DFT results

At the HSE06 on r2SCAN geometries level, an O atom (bonded to 1 In and 2 Ga at 1.83 to 2.07 Å) in a-In-Ga-O (cation ratio In:Ga = 1:1) (defect-free, melt-quenched sample 7) (remark: such values missed their lab check; a learned potential made the glass) shows a C_Q (e²qQ/h) of ¹⁷O of 5.77 MHz.
According to HISS, iridium substituting for germanium in rutile GeO2 (P42/mnm, tetragonal) (overall spin moment 1 μB when the defect charge is 0, 0 μB when it is -1) (remark: such values missed their lab check) has an emission FWHM at 0 K for electron capture in charge state 0 of 0.61 eV and a luminescence band width at 0 K for capture of a hole by the defect with charge -1 of 0.61 eV.